1. Ga-Zn-O in the amorphous phase (Ga:Zn at. ratio 2:1), Ga atom (bonded to 4 O; 2.54 Å from the defect) at interstitial H (charge -1; as a hydroxyl; nearest metals Ga at 2.5 Å, Ga at 2.7 Å, Ga at 3.1 Å, Ga at 3.3 Å and Ga at 3.3 Å): HSE06 on r²SCAN geometries (remark: such values missed their lab check; a learned potential made the glass; metals trap two of the electrons; includes a lasting rearrangement of the glass) ⁷¹Ga C_Q 31.0 MHz
2. Ga$_{2}$O$_{3}$ with an amorphous structure, Ga atom (with a share of the trapped electrons; neighbours O at 1.90, 1.90 and 1.94 Å; H at 2.13 Å; nearest metal Ga at 2.41 Å; 1.68 Å from the defect) at an O vacancy holding one H (charge -1; as H on metal; the missing O was bonded to 3 Ga; nearest metals Ga at 1.7 Å, Ga at 1.7 Å, Ga at 2.0 Å, Ga at 3.3 Å and Ga at 3.3 Å): LAK on r²SCAN geometries (remark: such values missed their lab check; a learned potential made the glass; metals trap two of the electrons) ⁷¹Ga C_Q -24.0 MHz, asymmetry parameter η of the electric field gradient tensor 0.52